{"compound": "SiO2", "space_group": "No. 62", "system": "8 GPa", "method": "PBE+D3(BJ)", "enthalpy difference with respect to the Ibam structure [meV atom⁻¹]": -310.8}